Mg7TiH16 in Fm-3m, neutral Ti self-interstitial (Ti_i), supercell size: 24 atoms by PBEsol+DMFT -> largest lasting moment of a d shell in the paramagnet 0.670 μB, largest instantaneous moment of a d shell 1.706 μB
Ti6PdSb in Pm-3, Co incorporated on the Pd sublattice (CoPd), 1 out of 4 by PBEsol+DMFT -> largest lasting moment of a d shell in the paramagnet 0.189 μB, largest instantaneous moment of a d shell 1.680 μB
Mo2VSnS8 in P3m1, Sb incorporated on the Mo sublattice (Sb_Mo) (site 1 of 2), 1 out of 6 by PBEsol+DMFT -> largest lasting moment of a d shell in the paramagnet 0.610 μB, largest instantaneous moment of a d shell 1.851 μB
Mg5MnS6 in C2/m by PBEsol+DMFT -> largest lasting moment of a d shell in the paramagnet 4.796 μB, largest instantaneous moment of a d shell 4.817 μB
IrCo8(001) surface in I4/mmm, 5.3 Å thick film by PBEsol+DMFT -> largest lasting moment of a d shell in the paramagnet 1.329 μB, largest instantaneous moment of a d shell 1.796 μB, mass enhancement of the quasiparticles 3.212
Cu3Au-type TiPt3, Sc incorporated on the Pt sublattice (ScPt), 16.7% Sc doping by PBEsol+DMFT -> largest lasting moment of a d shell in the paramagnet 0.297 μB, largest instantaneous moment of a d shell 1.615 μB
Mn3Ge in Pm-3m by PBEsol+DMFT -> largest lasting moment of a d shell in the paramagnet 1.922 μB, largest instantaneous moment of a d shell 2.610 μB
MnRhSb(110) surface in F-43m, 6.4 Å thick film by PBEsol+DMFT -> largest lasting moment of a d shell in the paramagnet 3.994 μB, largest instantaneous moment of a d shell 4.076 μB
BaPd2InGe in P4/nmm, (100) surface, 4.5 Å film by PBEsol+DMFT -> largest lasting moment of a d shell in the paramagnet 0.009 μB, largest instantaneous moment of a d shell 0.668 μB, mass enhancement of the quasiparticles 1.006
Cs2V5O13 in I4mm, S incorporated on the O sublattice (S_O) (site 4 of 4), 1 out of 26 by PBEsol+DMFT -> largest lasting moment of a d shell in the paramagnet 0.890 μB, largest instantaneous moment of a d shell 1.623 μB
Cu3AsS4 in P-43m, Pd incorporated on the As sublattice (PdAs), 1 out of 4 by PBEsol+DMFT -> largest lasting moment of a d shell in the paramagnet 0.183 μB, largest instantaneous moment of a d shell 0.973 μB
Hf2MoPd in Fm-3m by PBEsol+DMFT -> largest lasting moment of a d shell in the paramagnet 0.022 μB, largest instantaneous moment of a d shell 1.682 μB, mass enhancement of the quasiparticles 1.047
SrRuFeGe2 in I-4m2, neutral Fe-site vacancy (VFe), supercell size: 25 atoms by PBEsol+DMFT -> largest lasting moment of a d shell in the paramagnet 1.673 μB, largest instantaneous moment of a d shell 2.264 μB
Pt2Cu, (0001) film, about 13 Å thick, with Ni for the outermost Pt by PBEsol+DMFT -> largest lasting moment of a d shell in the paramagnet 0.862 μB, largest instantaneous moment of a d shell 1.043 μB, mass enhancement of the quasiparticles 7.433
Heusler FeCo2Ge in Fm-3m, As incorporated on the Fe sublattice (AsFe), 1 out of 8 by PBEsol+DMFT -> largest lasting moment of a d shell in the paramagnet 2.573 μB, largest instantaneous moment of a d shell 2.758 μB
Fe3Pt(0001) surface in R-3m, 4.3 Å thick film by PBEsol+DMFT -> largest lasting moment of a d shell in the paramagnet 2.795 μB, largest instantaneous moment of a d shell 2.930 μB
B2 CoSi, Au incorporated on the Co sublattice (AuCo), 3.7% Au doping by PBEsol+DMFT -> largest lasting moment of a d shell in the paramagnet 0.254 μB, largest instantaneous moment of a d shell 1.319 μB
Ti6MnP2(10-10) surface in P-62m, 5.9 Å thick film by PBEsol+DMFT -> largest lasting moment of a d shell in the paramagnet 0.525 μB, largest instantaneous moment of a d shell 1.931 μB, mass enhancement of the quasiparticles 1.310
W2NiP3(100) surface in C2/m, 6.1 Å thick film by PBEsol+DMFT -> largest lasting moment of a d shell in the paramagnet 0.142 μB, largest instantaneous moment of a d shell 1.026 μB, mass enhancement of the quasiparticles 1.090
M-YTaO4 in C2/c, Pd substituting for Ta, 1 in 4 by PBEsol+DMFT -> largest lasting moment of a d shell in the paramagnet 0.389 μB, largest instantaneous moment of a d shell 1.256 μB
CoNi5(001) surface in P2/m, 18.0 Å thick film by PBEsol+DMFT -> largest lasting moment of a d shell in the paramagnet 1.229 μB, largest instantaneous moment of a d shell 1.737 μB, mass enhancement of the quasiparticles 2.611
ZnMnSiO5 in P-1, neutral Si vacancy, 32-atom cell by PBEsol+DMFT (remark: not the ground state) -> largest lasting moment of a d shell in the paramagnet 2.613 μB, largest instantaneous moment of a d shell 2.916 μB
Zr2CoS4 in Cm by PBEsol+DMFT -> largest lasting moment of a d shell in the paramagnet 0.843 μB, largest instantaneous moment of a d shell 1.578 μB
V2TiMoS8 in Pmm2, Cd substituting for V (site 2 of 2), 1 in 4 by PBEsol+DMFT -> largest lasting moment of a d shell in the paramagnet 0.788 μB, largest instantaneous moment of a d shell 1.867 μB
FeCoNi3(001) surface in Cmcm, 3.5 Å thick film by PBEsol+DMFT -> largest lasting moment of a d shell in the paramagnet 2.797 μB, largest instantaneous moment of a d shell 2.916 μB
MnRuIrGe in F-43m by PBEsol+DMFT -> largest lasting moment of a d shell in the paramagnet 3.618 μB, largest instantaneous moment of a d shell 3.771 μB
BaCaFe2O6 in P4/mmm by PBEsol+DMFT -> largest lasting moment of a d shell in the paramagnet 3.719 μB, largest instantaneous moment of a d shell 3.885 μB
Mn2SCl2 in C2/m, neutral Mn-site vacancy (VMn), supercell size: 30 atoms by PBEsol+DMFT -> largest lasting moment of a d shell in the paramagnet 4.830 μB, largest instantaneous moment of a d shell 4.847 μB
ScFe4As2(100) surface in P4_2/mnm, 10.4 Å thick film by PBEsol+DMFT -> largest lasting moment of a d shell in the paramagnet 2.289 μB, largest instantaneous moment of a d shell 2.598 μB
Ca2CuF8(100) surface in C2/m, 4.4 Å thick film by PBEsol+DMFT -> largest lasting moment of a d shell in the paramagnet 0.915 μB, largest instantaneous moment of a d shell 1.290 μB
FePtPd2Ni4 in Pmmm, neutral Fe-on-Ni antisite (next to 4 Ni, 4 Pd and 4 Pt), 32-atom cell by PBEsol+DMFT -> largest lasting moment of a d shell in the paramagnet 2.729 μB, largest instantaneous moment of a d shell 2.892 μB
RuH in Fm-3m by PBEsol+DMFT -> largest lasting moment of a d shell in the paramagnet 0.150 μB, largest instantaneous moment of a d shell 1.549 μB